Relaxed structures from a DFT study of these cases:
- an O vacancy with added 2 F near the interface of amorphous HfO2 on amorphous InGaZnO4
- an O vacancy near the interface of amorphous HfO2 on amorphous InGaZnO4

They can include metastable forms and reference structures, such as a clean host or a free molecule. Learned potentials proposed many of the starting structures, and made any amorphous part.

A periodic cell (F2Ga20Hf40In20O159Zn20), relaxed in r2SCAN:
261
Lattice="11 0 0 0 11 0 0 0 26.3517" pbc="T T T"
In 1.614 9.619 0.038
O 6.118 8.361 0.052
O 5.402 0.037 0.465
Ga 0.814 4.275 0.652
O 3.257 8.552 0.708
F 4.531 3.865 0.786
O 10.609 5.705 0.878
O 4.374 6.335 0.913
Zn 5.277 1.993 0.999
In 8.975 2.465 0.971
O 0.027 8.235 1.008
O 7.822 9.708 1.44
O 7.265 5.649 1.644
Zn 7.131 7.771 1.677
In 4.747 9.663 1.816
In 9.859 9.886 1.802
F 1.862 5.575 1.939
O 0.918 10.41 1.912
Zn 7.278 0.463 1.994
In 1.996 1.138 2.043
O 6.965 2.401 1.972
Zn 5.5 5.133 1.983
O 1.131 3.116 2.144
Ga 0.269 6.899 2.307
O 3.849 1.994 2.441
O 9.335 0.903 2.523
O 8.921 7.478 2.529
In 3.416 6.998 2.626
O 9.181 3.768 2.816
Ga 8.709 5.594 2.856
O 5.46 7.957 2.874
Zn 3.067 3.641 3.055
O 3.262 10.31 3.134
O 1.603 7.846 3.2
O 5.956 10.931 3.406
O 4.385 5.017 3.49
Zn 7.717 2.701 3.743
Ga 1.495 9.683 3.658
O 10.5 5.954 3.75
In 0.171 3.953 3.871
O 10.377 9.532 3.936
Zn 4.261 0.794 3.96
O 1.244 0.753 4.145
O 7.792 6.042 4.538
In 10.178 0.637 4.582
In 9.263 7.844 4.622
O 2.062 4.123 4.673
In 5.849 7.421 4.825
O 3.662 7.043 4.884
Ga 6.92 10.506 4.882
O 7.408 8.786 5.11
O 8.171 0.857 5.229
O 6.681 3.316 5.208
O 10.323 2.74 5.282
O 3.7 1.726 5.528
O 1.951 9.489 5.526
In 3.7 4.995 5.558
Ga 7.257 4.893 5.895
In 1.956 0.704 6.169
Zn 5.327 2.262 6.229
Ga 2.998 8.141 6.185
O 5.983 0.183 6.335
O 5.683 5.829 6.256
O 10.912 10.883 6.519
O 9.964 7.636 6.562
O 4.788 8.568 6.698
Zn 0.415 8.929 6.853
Ga 10.662 3.156 7.025
Ga 7.742 1.113 7.093
O 8.329 4.992 7.399
O 0.093 4.871 7.491
O 1.896 7.492 7.477
Ga 4.889 10.245 7.483
O 3.38 4.585 7.569
Ga 9.762 6.184 7.634
O 0.997 2.007 7.705
O 3.13 10.738 7.732
O 6.444 2.316 7.788
O 9.184 2.282 7.8
Zn 5.564 7.075 7.774
Zn 1.794 5.657 8.114
O 8.436 10.706 8.079
In 10.379 0.485 8.474
O 7.221 7.339 8.698
O 0.602 9.614 8.859
In 7.791 3.555 8.958
O 5.745 10.472 9.062
Zn 2.028 2.322 9.248
Ga 4.227 4.588 9.29
O 4.52 6.512 9.264
In 7.561 9.27 9.258
Ga 2.396 10.041 9.301
O 10.253 6.753 9.366
Zn 5.506 1.437 9.497
O 3.938 2.729 9.594
O 6.101 4.545 10.022
O 2.436 5.41 10.118
Ga 10.897 8.408 10.095
O 3.652 8.957 10.069
O 2.164 0.509 10.332
O 7.18 2.028 10.314
O 10.101 0.992 10.446
O 9.063 4.017 10.58
In 6.336 6.659 10.581
Ga 3.163 7.176 10.552
O 9.269 9.114 10.602
Ga 9.656 5.74 10.807
O 1.327 2.796 11.008
O 1.397 7.927 11.069
O 6.505 8.812 11.088
Ga 4.94 9.861 11.177
O 5.066 0.697 11.356
In 8.309 0.685 11.37
Zn 0.654 0.596 11.595
In 3.398 1.87 11.628
O 8.192 6.469 11.627
Zn 6.763 3.357 11.743
Ga 1.725 4.454 11.667
O 0.031 5.258 11.916
O 4.539 6.77 11.867
O 3.489 3.94 12.201
In 9.908 3.231 12.415
In 8.582 8.467 12.54
O 0.245 9.915 12.55
O 7.929 2.179 12.903
Ga 4.466 5.277 12.893
O 4.299 9.435 12.867
Ga 1.051 8.297 12.963
O 7.984 10.504 12.993
O 6.186 4.557 13.142
O 10.736 1.522 13.193
O 2.591 0.983 13.319
O 2.03 6.665 13.425
O 10.384 7.477 13.379
O 1.128 3.883 13.604
Zn 7.781 5.798 13.73
Zn 5.589 8.364 13.687
O 7.262 7.635 13.866
Zn 10.239 10.684 13.946
O 9.393 4.588 13.961
Hf 0.231 5.714 14.139
Zn 3.253 10.314 14.173
Hf 1.377 2.086 14.469
Hf 7.35 0.937 14.586
O 4.279 5.527 14.726
O 1.853 8.829 14.715
O 5.586 2.226 15.019
Hf 3.022 7.141 15.271
O 8.886 10.827 15.342
Hf 5.664 4.2 15.369
O 0.588 0.267 15.496
O 4.734 8.224 15.451
O 8.361 2.31 15.708
O 7.351 5.133 15.653
O 6.004 10.788 15.679
O 2.827 2.593 15.831
O 1.653 5.658 15.804
O 0.015 2.746 15.911
O 10.198 5.953 15.923
O 3.205 10.745 16.066
Hf 9.191 4.21 16.164
Hf 9.91 1.105 16.531
Hf 4.478 1.201 16.486
Hf 1.274 9.688 16.679
O 7.533 7.755 16.871
Hf 5.988 9.046 16.926
O 2.411 7.811 17.133
O 10.804 8.192 17.076
O 5.371 4.285 17.306
Hf 0.616 6.36 17.443
Hf 1.735 3.265 17.485
O 10.878 4.267 17.662
O 10.329 10.519 17.747
O 8.308 4.526 17.944
O 5.849 1.46 17.958
O 5.167 7.444 18.011
Hf 6.786 6.05 18.095
Hf 9.004 8.62 18.067
O 3.441 2.204 18.233
O 7.529 10.026 18.215
O 9.276 1.865 18.294
O 2.107 10.162 18.379
O 2.113 5.056 18.531
O 4.897 9.996 18.465
O 0.966 1.855 18.623
Hf 3.534 8.455 19.005
Hf 5.212 3.193 19.093
O 8.154 7.094 19.205
Hf 9.795 3.657 19.27
O 10.592 6.094 19.305
Hf 6.273 0.212 19.609
Hf 9.841 0.314 19.619
Hf 2.56 0.744 19.647
O 5.863 5.233 19.688
O 1.673 7.667 19.663
O 10.004 8.993 19.843
O 6.843 2.463 20.075
O 4.551 1.215 20.32
Hf 1.388 5.679 20.358
O 8.644 4.679 20.523
O 0.589 0.094 20.627
O 3 9.859 20.618
O 8.12 10.968 20.607
O 9.723 2.075 20.748
O 4.116 3.794 20.692
O 0.386 3.976 20.699
O 4.259 7.546 20.657
Hf 9.268 6.559 20.921
Hf 0.817 9.018 21.009
O 2.251 1.957 21.292
O 5.955 9.888 21.379
Hf 4.66 5.679 21.507
Hf 7.46 3.497 21.686
O 0.177 6.914 21.736
O 7.864 7.698 21.804
Hf 0.382 2.203 21.863
O 2.56 5.832 21.971
Hf 4.091 2.266 22.205
Hf 7.828 9.687 22.217
O 6.459 5.141 22.293
Hf 4.166 9.182 22.31
O 10.152 9.37 22.391
O 2.126 8.565 22.574
O 6.134 2.269 22.694
O 4.014 0.204 22.843
O 8.902 5.556 22.861
O 4.169 4.184 23.111
O 5.082 7.315 23.089
O 8.633 2.856 23.201
O 0.55 0.792 23.386
Hf 7.11 6.706 23.523
Hf 1.556 6.846 23.467
O 0.311 3.324 23.552
O 8.554 0.063 23.675
O 7.217 8.709 23.961
O 3.089 2.127 24.137
Hf 10.347 10.282 24.153
Hf 9.66 4.328 24.266
O 6.191 0.079 24.39
Hf 7.241 1.843 24.448
O 0.06 5.892 24.537
O 3.952 9.316 24.584
O 2.975 6.207 24.765
O 0.644 8.452 24.762
Hf 4.246 0.395 24.858
Hf 1.188 1.906 25.024
Hf 3.979 4.169 25.028
O 5.676 5.67 25.053
O 8.434 6.369 25.22
O 5.382 2.421 25.322
O 8.12 3.573 25.577
Hf 4.439 7.456 25.554
O 9.248 9.138 25.577
Hf 7.298 9.909 25.666
O 0.172 0.22 25.81
Hf 10.18 7.272 25.757
O 2.132 3.72 25.862
O 8.037 0.897 26.149
O 10.637 3.048 26.089
O 2.623 0.666 26.249
Zn 7.162 5.142 26.151

A periodic cell (F2Ga20Hf40In20O159Zn20, charge +2), relaxed in HSE06:
261
Lattice="11 0 0 0 11 0 0 0 26.3517" pbc="T T T"
O 5.949 8.353 0.147
In 1.438 9.607 0.061
O 5.355 0.031 0.503
O 3.289 8.553 0.523
Ga 0.836 4.169 0.698
F 4.593 4.386 0.78
O 3.469 7.142 0.762
Zn 5.187 2.001 0.946
O 10.778 5.682 0.87
In 8.951 2.458 1.014
O 10.978 8.2 1.059
O 7.751 9.653 1.457
Zn 7.046 7.627 1.666
O 7.123 5.525 1.783
In 4.834 9.556 1.808
Zn 7.173 0.476 1.918
In 9.748 9.77 1.907
O 0.808 10.395 1.926
In 1.992 1.067 2.006
O 6.823 2.502 2.085
F 2.002 5.371 2.073
O 1.068 3.005 2.177
O 3.815 2.04 2.349
Ga 0.405 6.843 2.285
Zn 5.936 4.182 2.548
O 8.823 7.431 2.522
O 9.174 0.928 2.649
O 9.217 3.761 2.78
Ga 8.688 5.569 2.852
In 3.541 6.699 2.86
O 5.376 7.819 2.918
O 3.256 10.333 2.94
Zn 2.997 3.6 3.08
O 1.764 7.803 3.083
O 5.962 10.872 3.402
O 4.477 4.868 3.549
Ga 1.566 9.62 3.612
O 10.534 5.955 3.695
Zn 4.274 0.782 3.853
Zn 8.06 2.416 3.86
In 0.161 3.938 3.887
O 10.384 9.437 3.947
O 1.292 0.661 4.144
In 10.257 0.51 4.645
O 7.844 5.968 4.578
In 9.272 7.753 4.627
O 2.049 4.12 4.685
In 5.906 7.308 4.874
Ga 6.939 10.435 4.871
O 3.695 6.872 4.989
O 6.763 3.246 5.065
O 7.415 8.711 5.053
O 10.302 2.678 5.249
O 8.235 0.735 5.273
O 2.052 9.404 5.448
O 3.764 1.698 5.454
In 3.717 4.841 5.649
Ga 7.309 4.771 5.898
Zn 5.452 2.142 6.137
In 2.048 0.621 6.15
Ga 3.042 8.069 6.209
O 6.011 0.098 6.322
O 5.733 5.697 6.269
O 9.997 7.543 6.541
O 0.006 10.785 6.525
O 4.843 8.464 6.691
Zn 0.456 8.831 6.859
Ga 10.707 3.074 7.007
Ga 7.807 1.011 7.136
O 8.37 4.897 7.402
O 0.126 4.794 7.467
O 1.91 7.446 7.469
Ga 4.941 10.142 7.482
O 1.065 1.938 7.639
O 3.381 4.541 7.629
Ga 9.797 6.102 7.628
O 6.53 2.259 7.734
O 3.176 10.627 7.686
O 9.254 2.191 7.8
Zn 5.608 6.961 7.792
O 8.509 10.601 8.075
Zn 1.797 5.619 8.163
In 10.44 0.401 8.473
O 7.254 7.292 8.706
O 0.632 9.543 8.853
In 7.853 3.476 8.966
O 5.81 10.418 9.034
Zn 2.094 2.262 9.196
Ga 4.263 4.534 9.342
O 4.575 6.436 9.303
In 7.616 9.207 9.283
Ga 2.421 9.977 9.28
O 10.296 6.684 9.355
Zn 5.569 1.393 9.476
O 4.001 2.677 9.559
O 6.162 4.487 10.041
O 3.702 8.897 9.995
O 2.456 5.406 10.142
Ga 10.935 8.343 10.097
O 2.213 0.461 10.28
O 7.245 1.958 10.304
O 10.148 0.924 10.421
O 9.073 3.974 10.608
In 6.391 6.614 10.582
Ga 3.205 7.152 10.575
O 9.315 9.042 10.614
Ga 9.674 5.699 10.803
O 1.423 2.746 10.965
O 1.446 7.929 11.074
O 6.529 8.788 11.085
Ga 4.961 9.846 11.108
O 5.103 0.667 11.307
In 8.389 0.679 11.401
Zn 0.71 0.617 11.571
In 3.448 1.834 11.584
O 8.228 6.447 11.62
Zn 6.814 3.347 11.727
Ga 1.754 4.4 11.66
O 0.043 5.208 11.912
O 4.597 6.749 11.895
O 3.567 3.916 12.118
In 9.897 3.252 12.478
In 8.635 8.464 12.561
O 0.317 9.961 12.571
O 4.253 9.415 12.761
O 7.982 2.183 12.909
Ga 4.508 5.225 12.885
Ga 1.087 8.341 12.964
O 8.168 10.522 13.049
O 10.824 1.583 13.188
O 6.232 4.543 13.164
O 2.693 1.008 13.315
O 10.427 7.488 13.345
O 2.035 6.705 13.441
Zn 5.542 8.239 13.447
O 1.24 3.934 13.57
Zn 7.801 5.821 13.721
O 7.252 7.642 13.803
O 9.416 4.62 13.991
Zn 10.317 10.75 13.964
Hf 0.254 5.727 14.117
Zn 3.328 10.319 14.146
Hf 1.484 2.133 14.437
Hf 7.497 0.995 14.654
O 4.275 5.509 14.705
O 1.884 8.866 14.729
O 5.721 2.284 15.068
Hf 3.009 7.123 15.245
O 4.713 8.215 15.262
Hf 5.707 4.252 15.37
O 9.043 10.934 15.433
O 0.729 0.338 15.519
O 8.509 2.395 15.735
O 7.355 5.254 15.696
O 6.132 10.875 15.701
O 2.936 2.637 15.809
O 1.661 5.646 15.81
O 0.176 2.833 15.888
O 10.222 6.033 15.901
O 3.442 10.726 16.059
Hf 9.195 4.31 16.205
Hf 4.553 1.302 16.503
Hf 10.094 1.22 16.608
Hf 5.789 9.097 16.705
Hf 1.326 9.725 16.663
O 7.504 8.205 16.77
O 10.832 8.286 17.047
O 2.412 7.841 17.108
O 5.41 4.305 17.309
Hf 1.771 3.359 17.422
Hf 0.617 6.423 17.411
O 10.852 4.299 17.651
O 10.444 10.606 17.825
O 5.079 7.434 17.851
Hf 9.028 8.849 17.949
O 5.877 1.484 18.036
O 8.284 4.642 17.975
Hf 6.67 6.107 18.073
O 3.486 2.287 18.227
O 9.332 2.005 18.316
O 2.258 10.211 18.322
O 1.048 1.869 18.467
O 2.086 5.144 18.514
O 5.085 9.922 18.518
O 7.942 10.448 18.532
O 8.072 7.269 19.018
Hf 3.514 8.488 18.969
Hf 5.259 3.243 19.129
O 10.577 6.098 19.23
Hf 9.737 3.834 19.312
Hf 9.58 0.446 19.628
Hf 2.528 0.843 19.577
O 5.786 5.352 19.643
O 1.639 7.737 19.641
Hf 6.266 0.212 19.687
O 9.954 8.822 19.856
O 6.878 2.673 20.177
O 4.569 1.277 20.327
Hf 1.329 5.72 20.335
O 0.435 0.163 20.551
O 8.668 4.923 20.621
Hf 9.251 6.897 20.642
O 4.214 7.607 20.631
O 2.92 9.931 20.603
O 4.093 3.839 20.683
O 0.412 3.973 20.666
O 9.619 2.225 20.78
O 8.031 0.097 20.91
Hf 0.775 9.1 20.972
O 2.231 1.956 21.285
O 5.917 9.838 21.404
Hf 4.588 5.712 21.481
O 0.101 6.936 21.69
Hf 0.344 2.184 21.824
Hf 7.587 3.611 21.83
O 2.499 5.874 21.945
O 7.894 7.663 21.925
Hf 4.093 2.314 22.179
Hf 4.087 9.241 22.217
O 6.354 5.189 22.25
Hf 7.749 9.671 22.341
O 10.052 9.404 22.382
O 2.023 8.6 22.552
O 4.027 0.265 22.801
O 6.147 2.403 22.812
O 4.095 4.212 23.119
O 8.595 5.219 23.134
O 4.966 7.325 23.086
O 8.698 2.678 23.332
O 0.515 0.749 23.355
Hf 1.458 6.86 23.412
O 0.335 3.267 23.565
Hf 7.106 6.598 23.553
O 8.467 10.953 23.877
O 3.078 2.112 24.148
O 7.047 8.632 24.066
Hf 10.326 10.241 24.162
O 6.147 0.101 24.442
Hf 9.676 4.181 24.388
O 3.927 9.361 24.432
Hf 7.214 1.839 24.5
O 10.942 5.897 24.472
O 2.924 6.257 24.708
Hf 4.202 0.395 24.815
O 0.592 8.452 24.785
Hf 1.159 1.866 24.976
Hf 3.942 4.142 25.032
O 5.646 5.743 25.061
Hf 4.467 7.534 25.163
O 5.3 2.486 25.415
O 8.355 6.418 25.386
O 9.224 9.105 25.616
O 8.063 3.553 25.685
Hf 7.276 9.876 25.699
O 0.107 0.247 25.792
Hf 10.133 7.226 25.789
O 2.146 3.636 25.913
O 10.618 3.009 26.114
O 2.572 0.516 26.217
Zn 7.057 5.135 26.25
O 7.932 0.909 26.297

A periodic cell (F2Ga20Hf40In20O159Zn20, charge +1, net moment 1 μB), relaxed in HSE06:
261
Lattice="11 0 0 0 11 0 0 0 26.3517" pbc="T T T"
O 5.974 8.389 0.115
In 1.5 9.576 0.066
O 5.356 0.049 0.524
O 3.216 8.518 0.484
Ga 0.823 4.169 0.697
F 4.729 4.147 0.795
O 4.037 6.484 0.77
Zn 5.159 2.024 0.936
O 10.748 5.674 0.865
In 8.928 2.453 1.026
O 10.964 8.192 1.063
O 7.777 9.67 1.444
Zn 7.018 7.667 1.678
In 4.681 9.509 1.686
O 7.102 5.526 1.801
Zn 7.1 0.447 1.901
In 9.764 9.793 1.891
O 0.812 10.394 1.92
In 1.989 1.073 2.003
O 6.839 2.48 2.094
F 1.933 5.397 2.1
O 1.069 3.014 2.183
Ga 0.411 6.84 2.28
O 3.808 2.033 2.378
O 8.793 7.44 2.527
Zn 5.952 4.162 2.588
O 9.192 0.934 2.659
O 9.211 3.773 2.786
Ga 8.676 5.581 2.842
In 3.566 6.709 2.781
O 5.376 7.887 2.92
O 3.24 10.338 2.948
Zn 2.986 3.583 3.111
O 1.782 7.796 3.074
O 5.97 10.888 3.43
O 4.469 4.845 3.561
Ga 1.561 9.612 3.598
O 10.524 5.975 3.696
Zn 4.285 0.762 3.849
Zn 8.051 2.396 3.848
In 0.149 3.954 3.88
O 10.396 9.437 3.943
O 1.287 0.675 4.146
In 10.258 0.519 4.63
O 7.838 5.976 4.579
In 9.271 7.76 4.616
O 2.03 4.112 4.713
In 5.905 7.324 4.849
Ga 6.944 10.435 4.874
O 3.702 6.883 4.95
O 6.768 3.249 5.068
O 7.423 8.714 5.089
O 10.301 2.69 5.25
O 8.244 0.735 5.285
O 2.038 9.405 5.445
O 3.771 1.678 5.461
In 3.718 4.862 5.628
Ga 7.305 4.781 5.893
In 2.045 0.626 6.138
Zn 5.455 2.144 6.128
Ga 3.04 8.065 6.175
O 6.033 0.101 6.345
O 5.732 5.713 6.264
O 9.999 7.548 6.538
O 0.001 10.793 6.525
O 4.831 8.474 6.687
Zn 0.459 8.838 6.84
Ga 10.709 3.08 7
Ga 7.804 1.013 7.135
O 8.367 4.907 7.402
O 1.916 7.444 7.45
O 0.123 4.796 7.479
Ga 4.936 10.149 7.478
O 1.063 1.943 7.642
O 3.39 4.55 7.617
Ga 9.797 6.108 7.622
O 6.528 2.266 7.739
O 3.173 10.642 7.687
O 9.255 2.199 7.803
Zn 5.604 6.976 7.779
Zn 1.803 5.622 8.143
O 8.507 10.618 8.1
In 10.443 0.41 8.469
O 7.248 7.302 8.706
O 0.633 9.544 8.851
In 7.857 3.48 8.961
O 5.796 10.415 9.043
Zn 2.098 2.267 9.192
Ga 4.268 4.541 9.326
O 4.577 6.444 9.299
In 7.612 9.213 9.285
Ga 2.419 9.983 9.273
O 10.289 6.69 9.354
Zn 5.574 1.399 9.471
O 4.002 2.686 9.558
O 6.164 4.492 10.036
O 3.694 8.9 9.998
O 2.458 5.41 10.137
Ga 10.934 8.346 10.092
O 2.217 0.465 10.28
O 7.248 1.963 10.307
O 10.153 0.927 10.422
O 9.069 3.977 10.613
In 6.391 6.618 10.576
Ga 3.204 7.154 10.569
O 9.315 9.045 10.618
Ga 9.674 5.702 10.801
O 1.426 2.752 10.962
O 1.44 7.926 11.075
O 6.528 8.792 11.088
Ga 4.96 9.854 11.099
O 5.105 0.676 11.305
In 8.395 0.681 11.401
Zn 0.714 0.619 11.57
In 3.451 1.841 11.58
O 8.227 6.45 11.617
Zn 6.822 3.351 11.725
Ga 1.756 4.407 11.655
O 0.044 5.214 11.909
O 4.596 6.752 11.892
O 3.564 3.92 12.123
In 9.905 3.255 12.48
In 8.636 8.467 12.564
O 0.322 9.964 12.573
O 4.256 9.424 12.757
O 7.992 2.186 12.911
Ga 4.51 5.229 12.884
Ga 1.088 8.342 12.963
O 8.171 10.525 13.051
O 10.836 1.586 13.186
O 6.232 4.544 13.16
O 2.702 1.014 13.314
O 2.035 6.708 13.443
O 10.428 7.492 13.351
Zn 5.542 8.245 13.442
O 1.24 3.939 13.566
Zn 7.801 5.819 13.719
O 7.25 7.64 13.797
O 9.419 4.624 13.991
Zn 10.334 10.758 13.971
Hf 0.255 5.728 14.122
Zn 3.336 10.323 14.151
Hf 1.495 2.14 14.438
Hf 7.51 0.999 14.661
O 4.276 5.516 14.703
O 1.888 8.872 14.729
O 5.731 2.29 15.073
Hf 3.009 7.128 15.248
O 4.713 8.22 15.257
Hf 5.704 4.256 15.376
O 9.062 10.946 15.434
O 0.745 0.345 15.519
O 8.522 2.399 15.741
O 7.356 5.252 15.69
O 6.144 10.882 15.701
O 2.946 2.648 15.808
O 1.66 5.648 15.809
O 0.187 2.843 15.88
O 10.223 6.032 15.905
O 3.46 10.73 16.062
Hf 9.194 4.315 16.213
Hf 4.561 1.312 16.511
Hf 10.114 1.231 16.62
O 7.507 8.232 16.75
Hf 5.786 9.105 16.705
Hf 1.323 9.725 16.669
O 10.834 8.285 17.04
O 2.413 7.842 17.107
O 5.407 4.301 17.313
Hf 1.772 3.358 17.425
Hf 0.618 6.424 17.418
O 10.845 4.289 17.66
O 5.082 7.436 17.847
O 10.45 10.601 17.816
Hf 9.025 8.855 17.941
O 5.876 1.484 18.043
O 8.277 4.642 17.978
Hf 6.656 6.102 18.089
O 3.482 2.289 18.231
O 9.329 1.998 18.321
O 2.263 10.206 18.32
O 1.045 1.845 18.43
O 2.081 5.146 18.513
O 5.088 9.918 18.521
O 7.943 10.449 18.529
O 8.066 7.275 19.004
Hf 3.515 8.491 18.985
Hf 5.257 3.242 19.148
O 10.571 6.105 19.222
Hf 9.725 3.829 19.324
Hf 9.584 0.437 19.634
Hf 2.526 0.835 19.583
O 5.775 5.357 19.649
O 1.636 7.737 19.635
Hf 6.263 0.202 19.7
O 9.947 8.832 19.849
O 6.894 2.706 20.17
O 4.573 1.283 20.328
Hf 1.319 5.723 20.34
O 0.449 0.156 20.537
O 8.675 4.932 20.637
Hf 9.242 6.91 20.639
O 4.21 7.602 20.639
O 2.93 9.929 20.604
O 4.09 3.842 20.698
O 0.408 3.973 20.654
O 9.636 2.213 20.777
O 8.028 0.105 20.904
Hf 0.777 9.102 20.975
O 2.226 1.959 21.274
O 5.918 9.834 21.402
Hf 4.564 5.723 21.506
O 0.089 6.935 21.681
Hf 0.346 2.191 21.839
Hf 7.567 3.639 21.851
O 7.883 7.654 21.916
O 2.479 5.874 21.95
Hf 4.085 2.313 22.196
O 6.332 5.205 22.252
Hf 4.092 9.233 22.259
Hf 7.761 9.666 22.338
O 10.063 9.403 22.367
O 2.019 8.6 22.549
O 4.038 0.263 22.802
O 6.14 2.407 22.789
O 4.076 4.211 23.137
O 4.957 7.335 23.115
O 8.548 5.215 23.171
O 8.685 2.681 23.329
O 0.502 0.757 23.354
Hf 1.425 6.864 23.426
O 0.325 3.277 23.565
Hf 7.059 6.619 23.58
O 8.482 10.953 23.863
O 7.087 8.648 24.043
O 3.041 2.096 24.115
Hf 10.338 10.229 24.164
O 6.15 0.09 24.436
Hf 9.658 4.171 24.398
Hf 7.196 1.834 24.498
O 10.905 5.893 24.47
O 3.916 9.371 24.451
O 2.877 6.247 24.706
Hf 4.2 0.411 24.825
O 0.571 8.429 24.768
Hf 1.171 1.861 24.986
Hf 3.943 4.2 25.048
O 5.615 5.711 25.058
Hf 4.388 7.532 25.288
O 5.277 2.437 25.356
O 8.313 6.449 25.409
O 9.231 9.113 25.611
O 8.047 3.555 25.695
Hf 7.292 9.883 25.692
O 0.158 0.2 25.783
Hf 10.11 7.229 25.795
O 2.152 3.657 25.92
O 10.612 2.991 26.12
O 2.586 0.607 26.234
O 7.935 0.912 26.28
Zn 7.035 5.141 26.268
